First-principles data

Calculations on the twin lamella three spacings thick on (111) in GaN in F-43m (both faces together) with PBEsol on r2SCAN geometries (remark: not checked against measurements) yield a fault energy of -47.7 mJ/m².
With DFT-HSE06, we obtain for a nickel substitutional in diamond cubic Si (charge -2, spin 1, about C3v symmetry, nucleus: Si with 1 Ni at 2.26 Å and 3 Si at 2.35 to 2.37 Å, 2.26 Å from the atom with the most spin, mean of 3 alike) a net spin on the atom (in its Voronoi cell) of 0.121 electrons, a net s spin on the atom (in its PAW sphere) of 0.015 electrons, a net p spin on the atom (in its PAW sphere) of 0.028 electrons and a net d spin on the atom (in its PAW sphere) of 0.002 electrons.
Calculations on an O atom (bonded to 2 Ga and 1 Zn; 2.87 Å from the defect) at an O vacancy (charge 0; the missing O was bonded to 3 In and 1 Ga; nearest metals Ga at 1.4 Å, In at 1.9 Å, In at 2.2 Å, In at 2.6 Å and Ga at 3.4 Å) in InGaZnO4 in the amorphous state with HSE06 on r2SCAN geometries (remark: such values missed their lab check; a learned potential made the glass) yield a quadrupole coupling C_Q of ¹⁷O of 5.91 MHz.
With RPBE on rescaled r2SCAN geometries, we obtain for Br trapped at a vacancy in W in Im-3m (vacancies in equilibrium, under 1 bar each of HBr and H2, if no compound forms) (remark: not checked against measurements) a log10 of the solubility in Br atoms per host atom (100 °C) of -76.4, a log10 of the solubility in Br atoms per host atom (400 °C) of -44.2 and a log10 of the solubility in Br atoms per host atom (800 °C) of -29.1.
Calculations on a vacuum-separated Hf0.5Zr0.5O2 (101) slab containing 8 cation planes and constructed from the non-centrosymmetric orthorhombic structure (space group Pca2_1) (c as the polar axis, Hf and Zr alternating plane by plane, each face of the 37 Å² slab cell carrying 3 × (NH instead of O)) with r2SCAN+rVV10 (remark: the same calculation in HSE06 missed its lab check; it may have no barrier to the lower form; sensitive to the arrangement of H; only metastable; the k-mesh can miss a band edge) yield an ionisation energy (from the bulk band edge, polarization's positive face) of 5.12 eV and an ionisation energy (from the bulk band edge, polarization's negative face) of 6.95 eV.
Calculations on an In atom (bonded to 4 O; 3.91 Å from the defect) at interstitial H (charge -1; as a hydroxyl; nearest metals Zn at 2.4 Å, Zn at 2.6 Å, Ga at 2.7 Å, In at 2.8 Å and In at 2.8 Å) in amorphous In-Ga-Zn-O (In:Ga:Zn = 4:2:3) with DFT-r2SCAN (remark: not checked against measurements; a learned potential made the glass; metals trap two of the electrons, and in HSE06 such forms are almost never as stable as charge +1; without the cell's charged background, about 0.2 eV higher per unit of positive charge; with the core hole its sign may differ) yield an initial-state In 1s binding-energy shift (relative to its element's mean in the defect-free film) of 0.49 eV and an initial-state In 1s binding-energy shift (relative to the same atom without the defect) of -0.04 eV.
Calculations on polar o-HfO2 with 6.25% of the cations replaced by Ce (epitaxially strained to the (111) plane of the polar phase at -3% biaxial strain, in its own lowest-energy orientation, single Hf30Ce2O64 SQS) with DFT-r2SCAN (remark: not checked against measurements) yield a shortest edge of the pseudocubic cell of 5.020 Å, a middle edge of the pseudocubic cell of 5.045 Å and a longest edge of the pseudocubic cell of 5.193 Å.
Calculations on the etch step (*O)3Si(OH) + HCl(g) → (*O)2SiCl(OH) + *OH (HCl breaking the Si-O back bond) on amorphous SiO2 with 4.1 OH per nm² (at a site where one Si atom starts bonded to O at 1.59, O at 1.61, O at 1.64, O at 1.65 Å, 1.45 nm² cell) with r2SCAN+rVV10 (remark: not checked against measurements; one patch of a glass that a learned potential made; one site of one small amorphous model; the surface is metastable, as it has a lower form) yield an adsorption energy before reaction (negative if bound) of -0.52 eV, a reaction energy (from the separated reactants to the product) of 0.50 eV and a reaction energy (from the separated reactants to the product, at the best site found) of -0.68 eV.
Calculations on a defect pair of a missing oxygen atom and hydrogen at an interstitial site in α-Al2O3 in R-3c (charge -1, atom: Al with 1 H at 1.53 Å and 5 O at 1.87 to 2.01 Å, 1.5 Å from the defect) with PBEsol ΔSCF on r2SCAN geometries (remark: such values missed their lab check, which had only other elements) yield a core-level Al 2p binding-energy shift (relative to the perfect crystal) of -1.18 eV.
With a collision-limit estimate on ωB97M-V//PBE0-D3(BJ), we obtain for the gas-phase reaction Rh(EtCp)(cod) → Rh(cod) + EtCp (cod: 1,5-cyclooctadiene) (remark: not checked against measurements; unsure, as CCSD(T) disagrees) a log10 of an upper bound on the high-pressure rate constant in s⁻¹ (200 °C) of -21.3, a log10 of an upper bound on the high-pressure rate constant in s⁻¹ (300 °C) of -13.8 and a log10 of an upper bound on the high-pressure rate constant in s⁻¹ (400 °C) of -8.6.
With r2SCAN + Boltzmann transport with a constant mean free path, we obtain for LuCoGa5 in P4/mmm (r²SCAN geometry) (remark: this method missed its lab check; the mean Hall coefficient's sign depends on the scattering that is assumed; the bands' parts of the mean Hall coefficient nearly cancel, so unequal scattering could change even its sign) an ordinary weak-field Hall coefficient at 295 K (negative if electron-like) (field along a) of 2.64 ×10⁻¹⁰ m³/C, an ordinary weak-field Hall coefficient at 295 K (negative if electron-like) (field along c) of -2.35 ×10⁻¹⁰ m³/C and an ordinary weak-field Hall coefficient at 295 K (negative if electron-like) (averaged over directions) of 0.978 ×10⁻¹⁰ m³/C.
Calculations on wurtzite-type GaN substituted with zinc on 6.25% of the cation sites and compensating nitrogen vacancies on 2.08% of the nitrogen sites (σ = 0, single SQS configuration, Ga45Zn3N47) with DFT-PBEsol (remark: the same calculation in HSE06 missed its lab check) yield a calculated band gap (counting any defect levels) of 0.87 eV.
Calculations on the reaction Ti(CH3CH(CH2)CH3)CpCl2* → Ti(CH3C(CH2)CH3)CpCl2* + H* on Al-terminated γ-TiAl(110) with r2SCAN+rVV10//rev-vdW-DF2 (remark: this method puts whole depositions too far uphill; the slab's lower magnetic state isn't used) yield a reaction energy (each species adsorbed separately) of 0.18 eV.
Calculations on a surface Ru atom (bonded to 9 Ru, and to Al of the adsorbate; level with the adsorbate-free surface's top heavy atom) beside the adsorbed product of the step AlMe3 → AlMe2* + Me* on bare (0001)-oriented ruthenium surface (surface coverage 0.99 nm⁻²) with r2SCAN+rVV10 (remark: the product may have lower forms) yield a shortest bond length Ru-Ru of 2.57 Å, a longest bond length Ru-Ru of 2.86 Å and a bond length Ru-Al (to the adsorbate) of 2.48 Å.
Calculations on a Zn atom (neighbours O at 1.88, 1.90, 1.94 and 2.22 Å; H at 1.85 Å; nearest metal Zn at 2.88 Å; 1.85 Å from the defect) at interstitial H (charge 0; as H on metal; nearest metals Zn at 1.8 Å, Zn at 1.8 Å, In at 3.6 Å, In at 3.6 Å and Zn at 3.6 Å) in non-crystalline In-Zn oxide of metal composition In:Zn = 1:1 with LAK on r2SCAN geometries (remark: a learned potential made the glass; the isotropic part lacks core polarization; this form is never the stable one in HSE06) yield an isotropic ⁶⁷Zn hyperfine coupling of -44.4 MHz, a principal ⁶⁷Zn hyperfine value (smallest in size) of -27.6 MHz, a principal ⁶⁷Zn hyperfine value (middle in size) of -49.4 MHz and a principal ⁶⁷Zn hyperfine value (largest in size) of -56.3 MHz.
With rev-vdW-DF2//r2SCAN+rVV10, we obtain for the reaction N-H* + WF6 → N-WF5* + HF at a full inhibitor layer of acetic acid (bound by AcOH + NH2* → C2H3O2* + NH3; 4.3 per nm²) on amorphous Si3N4 with 4.3 NH2 and 4.3 NH per nm² (1.16 nm² cell) (remark: not checked against measurements; its edge-sharing tetrahedra may be unusually reactive; one patch of a glass that a learned potential made; the slab has a lower form) a transition-state energy (relative to the separated reactants) of 0.92 eV, an activation barrier (from the adsorbed state) of 1.29 eV, a shift of the transition-state energy by the inhibitor (inhibited less uninhibited surface, each at its best site) of 1.24 eV, a reaction energy (from the separated reactants to the adsorbed products) of -0.33 eV and a reaction energy (from the separated reactants to the separated products) of 0.11 eV.
Calculations on interstitial F in a non-crystalline In-Ga-Zn mixed oxide (In:Ga:Zn = 1:1:2 by moles of metal) (fluoride site at q = -1, bond lengths F–Ga 1.95 Å, F–In 2.38 and 2.39 Å, Fermi level at the CBM, relative to ½F2) with DFT-HSE06 (remark: a learned potential made the glass; not checked against measurements; one site in one model) yield a formation energy (charge -1) of -3.13 eV.
Calculations on the gas-phase reaction IrBr3 + NH3 → IrBr2(NH2) + HBr with r2SCAN-D4//PBE0-D3(BJ) (remark: not checked against measurements; the saddle lies below the separated products; a ground state's spin is unsure; the products need a change of spin; the barrier from the reactants' complex may be much higher) yield an activation enthalpy at 298 K (one step, from separated reactants) of 24.4 kJ/mol.
With HSE06-D3//r2SCAN+rVV10, we obtain for NH2 adsorbed on amorphous HfO2 with 6.7 OH per nm² (coverage 0.84 per nm², intact) (remark: not checked against measurements; one small patch, and a learned potential made the glass; at best metastable, as a reacted form is lower in r2SCAN+rVV10) an adsorption energy (negative if bound) of -0.87 eV.
With r2SCAN+rVV10//rev-vdW-DF2, we obtain for H transfer to the surface (AlH(CH3)2F* → Al(CH3)2F* + H*) on the Al-terminated RuAl(100) slab with a preadsorbed F layer of 13.0 atoms nm⁻² (1.07 nm² of surface per periodic cell) (remark: the same calculation in rev-vdW-DF2 missed its lab check on clean surfaces' barriers; the surface itself rearranges; the layer rearranges into a higher form than its reference, and a lower one may exist; no saddle, and the path may rise further) an energy of the proposed path's top above the adsorbed reactant of 0.79 eV.
Calculations on tetrakis(dimethylamido)hafnium adsorbed on a full inhibitor layer of butanethiol (bound by BuSH → C4H9S* + ½ H2; 5.6 per nm²), less one molecule per cell, on Cu (110), bare (cell footprint 1.08 nm²) with transition-state theory on r2SCAN+rVV10 (remark: not checked against measurements; with estimated vibrations) yield a Arrhenius activation energy of molecular desorption (250 °C) of 0.69 eV, a log10 of the prefactor of molecular desorption in s⁻¹ (250 °C) of 19.1, a log10 of the rate constant of molecular desorption in s⁻¹ (150 °C) of 10.9 and a log10 of the rate constant of molecular desorption in s⁻¹ (250 °C) of 12.5.
With r2SCAN-D4//ωB97X-D3(BJ), we obtain for the gas-phase TiF4 + Al(CH3)2Cl ligand-exchange product complex before dissociation into TiClF3 and Al(CH3)2F (S = 0) (remark: not checked against measurements) an enthalpy at 298 K relative to the separated reactants of -105.5 kJ/mol.
With RPBE on rescaled rev-vdW-DF2 geometries, we obtain for outward diffusion of O at the Ni/Si-terminated NiSi(111) surface (axes b < a < c, 1.3 O atoms/nm², from its most stable site up to 2.15 Å deep to that on the surface) (remark: not checked against measurements; a host atom moved far off its site; metastable, as a structure with a displaced host atom lies over 1 eV lower; the saddle leads to a state with a displaced host atom) an overall barrier (without zero-point energy) of 0.06 eV.
With DFT-PBEsol, we obtain for substitutional copper on the carbon site in 3C-SiC (charge state +3, Cu relaxed off-center, resembling an interstitial–vacancy pair) (remark: from a small supercell, whose images affect the defect strongly) a distance from Cu to C (the 3 nearest C among the neighbors of Cu and of its starting site) of 2.12 Å, a stretching force constant between Cu and C (the 3 nearest C among the neighbors of Cu and of its starting site) of 4.0 eV/Å², a distance from Cu to Si (the 3 nearest Si among the neighbors of Cu and of its starting site) of 2.20 Å, a stretching force constant between Cu and Si (the 3 nearest Si among the neighbors of Cu and of its starting site) of 8.5 eV/Å², a distance from Cu to Si (the 4th nearest Si among the neighbors of Cu and of its starting site) of 3.44 Å and a stretching force constant between Cu and Si (the 4th nearest Si among the neighbors of Cu and of its starting site) of -0.5 eV/Å².
With CCSD(T)//ωB97X-D3(BJ), we obtain for the electron-attachment-induced fragmentation of vapor-phase SeF3 into SeF2⁻ and neutral F (remark: not checked against measurements) a thermochemical threshold energy at 0 K of 0.57 eV.
With PBEsol + dilute-defect thermodynamics, we obtain for the copper self-interstitial in CuAl2 in I4/mcm (most stable open-site configuration found, dumbbells excluded) (remark: not checked against measurements) an effective (Arrhenius) formation energy at 300 °C (stoichiometric crystal) of 1.21 eV, an effective (Arrhenius) formation energy at 300 °C (0.2 at.% excess Al) of 1.67 eV and an effective (Arrhenius) formation energy at 300 °C (0.2 at.% excess Cu) of 0.76 eV.
Calculations on MoI4 on Si-terminated tetragonal MoSi2(112) with detailed balance with unit sticking on RPBE//rev-vdW-DF2 (remark: the same calculation in rev-vdW-DF2 missed its lab check on binding energies; some starts fell apart, so it may be short-lived) yield a log10 of the desorption rate constant in s⁻¹ (200 °C) of 1.4, a log10 of the desorption rate constant in s⁻¹ (300 °C) of 4.3 and a log10 of the desorption rate constant in s⁻¹ (400 °C) of 6.3.
Calculations on Ta(HN(CH3)2)(N(CH3)2)2(NH2) adsorbed on N-terminated ε-TaN(10-11) with rev-vdW-DF2 yield a shortest bond from adsorbate Ta to surface N of 2.32 Å, a shortest bond from adsorbate Ta to surface Ta of 2.85 Å, a shortest bond from adsorbate N to surface Ta of 2.20 Å, a longest Ta-N bond length within the adsorbate of 2.39 Å and a longest C-N bond length within the adsorbate of 1.49 Å.
Calculations on Ge–Si oxidation by HO2⁻(aq) in SiGe modeled as the Ge(SiH3)(OH)2-SiH3 cluster (no further explicit waters, etchant at 1 mol/L, an alternative to the lowest path found, multistep oxidation) with LC-ωPBE-D3(BJ)/SMD//B3LYP-D4 (remark: this method missed its lab check; with so few waters the separated reactants lie too high, so the etchant seems too reactive; ωB97M-V's barriers for Ge and SiGe are far above those from measured etch rates) yield a Gibbs energy barrier at 25 °C (largest rise from the reactants or any minimum reached first) of 40.6 kJ/mol.
With LAK on r2SCAN geometries, we obtain for an In atom (bonded to 5 O; 3.60 Å from the defect) at interstitial H (charge -1; as H on metal; nearest metals Zn at 1.6 Å, Zn at 1.7 Å, In at 2.6 Å, In at 2.7 Å and In at 3.5 Å) in amorphous In-Ga-Zn-O (In:Ga:Zn = 3:1:1) (remark: such values missed their lab check, which had only other elements; a learned potential made the glass; usually not the lowest form at this charge; includes a lasting rearrangement of the glass) a quadrupole coupling C_Q of ¹¹⁵In of -272 MHz.
Calculations on ScGe2 in Cmcm with r2SCAN + SOC (remark: not checked against measurements) yield a product ρλ of resistivity and mean free path (constant mean free path, along a) of 13.0 ×10⁻¹⁶ Ω m², a product ρλ of resistivity and mean free path (constant mean free path, along b) of 19.4 ×10⁻¹⁶ Ω m², a product ρλ of resistivity and mean free path (constant mean free path, along c) of 9.61 ×10⁻¹⁶ Ω m² and a product ρλ of resistivity and mean free path (constant mean free path, averaged over directions) of 12.9 ×10⁻¹⁶ Ω m².
With rev-vdW-DF2, we obtain for an adatom of F on free-standing monolayer SnS (puckered) (remark: not checked against measurements) a binding energy of the free neutral atom to the sheet (positive if bound) of 3.50 eV.